Simulation summary

Crystal, Space group, Case, Theory, Remark, Result, measured
BaAl4, "I4/mmm, no. 139", under an applied pressure of 4 GPa, r2SCAN meta-GGA, -, unit-cell edge length a 4.458 angstrom; lattice parameter c 11.12 angstrom; mass density 3.686 g/cm3; ⟨dNN⟩ 2.804 angstrom; minimum distance from Ba to its nearest neighbors 3.417 angstrom; longest Ba bond length in the first coordination shell 3.563 angstrom, "BaAl4 (tetragonal, I4/mmm) at ambient pressure: a = 4.539, c = 11.17 Å; BaAl4 (I4/mmm) at ambient pressure: density 3.54 g/cm³ (X-ray density)"
TiCoSi, P-62m, -2% uniaxial strain along [1-100], DFT (PBEsol), -, unit-cell edge length a 5.872 angstrom; lattice parameter c 3.710 angstrom; mass density 5.994 g/cm3; ⟨dNN⟩ 2.372 angstrom; minimum distance from Si to its nearest neighbors 2.272 angstrom; longest Si bond length in the first coordination shell 2.594 angstrom, -
HfSSe, "P3m1, no. 156", "biaxial ε∥ = +1%, (0001) plane", PBE+D3(BJ), -, unit-cell edge length a 3.692 angstrom; lattice parameter c 5.901 angstrom; mass density 6.900 g/cm3; ⟨dNN⟩ 2.586 angstrom; minimum distance from Se to its nearest neighbors 2.676 angstrom; longest Se bond length in the first coordination shell 2.676 angstrom, -
SnGe9Si6, P3m1, -1.2% biaxial strain in the (0001) plane, DFT (PBE), -, unit-cell edge length a 3.976 angstrom; lattice parameter c 26.60 angstrom; mass density 4.291 g/cm3; ⟨dNN⟩ 2.438 angstrom; minimum distance from Sn to its nearest neighbors 2.557 angstrom; longest Sn bond length in the first coordination shell 2.623 angstrom, -
Sr2TiSnO6, Fm-3m, -, DFT (PBEsol), -, unit-cell edge length a 7.951 angstrom; mass density 5.786 g/cm3; ⟨dNN⟩ 2.124 angstrom, -
ordered Sn0.25Si0.75O2, "P2/m, no. 10", uniaxial strain ∥ [001]: +0.75%, DFT (PBEsol), -, unit-cell edge length a 4.294 angstrom; unit-cell edge length b 2.812 angstrom; lattice parameter c 8.841 angstrom; mass density 5.147 g/cm3; ⟨dNN⟩ 1.816 angstrom; minimum distance from Sn to its nearest neighbors 1.991 angstrom, -
InGaSeTe, "P3m1, no. 156", -, PBE+D3(BJ), -, unit-cell edge length a 4.057 angstrom; lattice parameter c 16.52 angstrom; mass density 5.518 g/cm3; ⟨dNN⟩ 2.632 angstrom, -
NbRu3O8, "Cmmm, no. 65", "biaxial ε∥ = +2%, (100) plane", DFT (PBE), -, unit-cell edge length a 6.614 angstrom; unit-cell edge length b 6.921 angstrom; lattice parameter c 5.938 angstrom; mass density 6.404 g/cm3; ⟨dNN⟩ 1.979 angstrom; minimum distance from O to its nearest neighbors 1.896 angstrom, -
MnFe2O3, "Cmmm, no. 65", -, PBE+U, -, unit-cell edge length a 4.526 angstrom; unit-cell edge length b 12.81 angstrom; lattice parameter c 4.525 angstrom, -
Fe, "I4/mmm, no. 139", -, DFT (PBE), -, unit-cell edge length a 2.431 angstrom; lattice parameter c 3.702 angstrom; mass density 8.481 g/cm3; ⟨dNN⟩ 2.431 angstrom; minimum distance from Fe to its nearest neighbors 2.431 angstrom; longest Fe bond length in the first coordination shell 2.526 angstrom, Fe (cubic): density 7.86 g/cm³ (293 K)
HfSnO4, "Pmma, no. 51", -, r2SCAN meta-GGA, -, unit-cell edge length a 3.997 angstrom; unit-cell edge length b 6.457 angstrom; lattice parameter c 9.448 angstrom; mass density 4.920 g/cm3; ⟨dNN⟩ 1.973 angstrom; minimum distance from Sn to its nearest neighbors 1.926 angstrom, -
Y2CdSe4, "Fd-3m, no. 227", under an applied pressure of 0.5 GPa, DFT-LDA, -, unit-cell edge length a 11.45 angstrom; mass density 5.362 g/cm3; ⟨dNN⟩ 2.653 angstrom; minimum distance from Y to its nearest neighbors 2.798 angstrom; longest Y bond length in the first coordination shell 2.798 angstrom; relative change in volume ΔV/V0 -0.720 %, "Y2CdSe4 (spinel, Fd-3m) at ambient pressure: a = 11.65 Å"
In2Ga2AlP5, "R3m, no. 160", under an applied pressure of 1.5 GPa, DFT (PBE), -, unit-cell edge length a 3.994 angstrom; lattice parameter c 49.09 angstrom; mass density 4.047 g/cm3; ⟨dNN⟩ 2.403 angstrom; minimum distance from Ga to its nearest neighbors 2.361 angstrom; longest Ga bond length in the first coordination shell 2.423 angstrom, -
PrFe6In6, "Immm, no. 71", -, DFT (PBE), -, unit-cell edge length a 5.341 angstrom; unit-cell edge length b 9.259 angstrom; lattice parameter c 9.381 angstrom, -
CuNi3Sn2Bi, "Cm, no. 8", -, DFT (PBEsol), -, unit-cell edge length a 11.92 angstrom; unit-cell edge length b 3.992 angstrom; lattice parameter c 5.225 angstrom; mass density 9.671 g/cm3; ⟨dNN⟩ 2.521 angstrom; cell angle beta (conventional cell) 108.7 degrees, -
Na4Au2CSe, "Amm2, no. 38", -, DFT (PBEsol), -, unit-cell edge length a 5.710 angstrom; unit-cell edge length b 8.582 angstrom; lattice parameter c 6.590 angstrom; mass density 5.933 g/cm3; ⟨dNN⟩ 2.487 angstrom, -
CoAs2, Pnnm, +1% uniaxial strain along [100], DFT (PBE), -, unit-cell edge length a 5.171 angstrom; unit-cell edge length b 5.901 angstrom; lattice parameter c 3.100 angstrom; mass density 7.331 g/cm3; ⟨dNN⟩ 2.358 angstrom; minimum distance from Co to its nearest neighbors 2.358 angstrom, "unstrained CoAs2 (safflorite, orthorhombic, Pnnm): density 7.2 g/cm³ (mineral, specific gravity)"
HfTiO4, I-4m2, -1.2% biaxial strain in the (001) plane, DFT (PBEsol), -, unit-cell edge length a 3.831 angstrom; lattice parameter c 10.20 angstrom; mass density 6.442 g/cm3; ⟨dNN⟩ 1.971 angstrom; minimum distance from Hf to its nearest neighbors 1.999 angstrom; longest Hf bond length in the first coordination shell 2.148 angstrom, unstrained HfTiO4 (Pbcn): density 7.21 g/cm³
rock-salt SnAs, Fm-3m, -, DFT (PBEsol), -, unit-cell edge length a 5.717 angstrom; mass density 6.881 g/cm3; ⟨dNN⟩ 2.859 angstrom; minimum distance from As to its nearest neighbors 2.859 angstrom; longest As bond length in the first coordination shell 2.859 angstrom, a = 5.72 Å (rock-salt)
FeVBO4, "Pnma, no. 62", -, PBE+U, -, unit-cell edge length a 9.470 angstrom; unit-cell edge length b 3.214 angstrom; lattice parameter c 9.536 angstrom, -
ordered GeS0.4Se0.6, "Immm, no. 71", under an applied pressure of 0.5 GPa, DFT (PBEsol), -, unit-cell edge length a 3.855 angstrom; unit-cell edge length b 5.461 angstrom; lattice parameter c 19.29 angstrom; mass density 5.434 g/cm3; ⟨dNN⟩ 2.705 angstrom; minimum distance from S to its nearest neighbors 2.671 angstrom, -
Pb3ZrSn2O9, Pmm2, -, r2SCAN meta-GGA, -, unit-cell edge length a 4.107 angstrom; unit-cell edge length b 12.28 angstrom; lattice parameter c 4.172 angstrom; mass density 8.636 g/cm3; ⟨dNN⟩ 2.132 angstrom; minimum distance from O to its nearest neighbors 1.975 angstrom, -
SrCaCo2O4, "I4/mmm, no. 139", "biaxial ε∥ = +1.5%, (110) plane", DFT (PBE), -, unit-cell edge length a 5.436 angstrom; lattice parameter c 6.943 angstrom; mass density 5.012 g/cm3; ⟨dNN⟩ 2.078 angstrom; minimum distance from Ca to its nearest neighbors 2.571 angstrom; longest Ca bond length in the first coordination shell 2.608 angstrom, -
In2CO, "R-3m, no. 166", -, DFT (PBE), -, unit-cell edge length a 3.420 angstrom; lattice parameter c 16.52 angstrom; mass density 7.669 g/cm3; ⟨dNN⟩ 2.378 angstrom, -
Mg2Cd4S5Se, "P3m1, no. 156", -, DFT (PBE), -, unit-cell edge length a 4.183 angstrom; lattice parameter c 20.34 angstrom; mass density 3.972 g/cm3; ⟨dNN⟩ 2.528 angstrom, -
Mg2ZnHgSTe3, Pmm2, -0.5% biaxial strain in the (001) plane, r2SCAN meta-GGA, -, unit-cell edge length a 4.352 angstrom; unit-cell edge length b 8.892 angstrom; lattice parameter c 6.143 angstrom; mass density 5.095 g/cm3; ⟨dNN⟩ 2.593 angstrom; minimum distance from Zn to its nearest neighbors 2.495 angstrom, -
LiCrRhO4, "Imma, no. 74", -, PBE+U, -, unit-cell edge length a 5.952 angstrom; unit-cell edge length b 6.107 angstrom; lattice parameter c 8.371 angstrom, -
Cr3BGe, "I4/mcm, no. 140", -, DFT (PBE), -, unit-cell edge length a 5.324 angstrom; lattice parameter c 8.506 angstrom, -
RuV3O8, "Cmmm, no. 65", uniaxial strain ∥ [001]: -1%, DFT (PBE), doubtful, unit-cell edge length a 6.545 angstrom; unit-cell edge length b 6.595 angstrom; lattice parameter c 5.587 angstrom; mass density 5.260 g/cm3; ⟨dNN⟩ 1.919 angstrom; minimum distance from O to its nearest neighbors 1.908 angstrom, -
In4TeSe2S, P3m1, -, PBE+D3(BJ), -, unit-cell edge length a 4.076 angstrom; lattice parameter c 16.60 angstrom; mass density 5.401 g/cm3; ⟨dNN⟩ 2.681 angstrom, -
ordered Hf0.25Ti0.75O2, "P2/m, no. 10", "biaxial ε∥ = +2.4%, (001) plane", DFT (PBE), -, unit-cell edge length a 4.804 angstrom; unit-cell edge length b 3.121 angstrom; lattice parameter c 9.126 angstrom; mass density 5.461 g/cm3; ⟨dNN⟩ 1.997 angstrom; minimum distance from Ti to its nearest neighbors 1.987 angstrom, -
InGa2N3, Imm2, -, DFT (PBEsol), -, unit-cell edge length a 3.278 angstrom; unit-cell edge length b 9.884 angstrom; lattice parameter c 4.671 angstrom; mass density 6.501 g/cm3; ⟨dNN⟩ 1.976 angstrom, -